Simulation summary

- Na₃BSeS₂ [C2/c, monoclinic]: DFT (r2SCAN) formation energy -1.09 eV atom⁻¹
- CaZn₂Sb₂ [P3̄m1, trigonal]: SevenNet-0 (machine-learned potential) formation energy -0.46 eV atom⁻¹
- CaNiPI [R3m, rhombohedral]: DFT (PBE) (remark: doubtful: it includes the strain energy of another functional's geometry) formation energy -0.75 eV atom⁻¹
- Ga2GeSiO7 [Cm]: optB86b-vdW (remark: doubtful: it includes the strain energy of another functional's geometry) formation energy -2.16 eV atom⁻¹
- MoSi2-type FeAl₂ [I4/mmm, tetragonal]: DFT (PBEsol) formation energy -0.37 eV atom⁻¹; vs observed: FeAl2 (P-1): formation enthalpy -81.46 kJ/mol (298 K)
- CsGaS2-mC16 [C2/c]: PBEsol+D3 (remark: doubtful: it includes the strain energy of another functional's geometry) formation energy -1.27 eV atom⁻¹
- indium(III) antimonide: optB88-vdW (remark: doubtful: it includes the strain energy of another functional's geometry) formation energy -0.10 eV atom⁻¹; vs observed: formation enthalpy -30.5 kJ/mol, or -0.158 eV/atom (298.15 K)
- wurtzite gallium(III) phosphide [P6₃mc, hexagonal]: MS2 (remark: doubtful: it includes the strain energy of another functional's geometry) formation energy -0.40 eV atom⁻¹; vs observed: GaP (sphalerite, F-43m): formation enthalpy -0.538 eV/atom (298 K, from cell with red phosphorus, emf)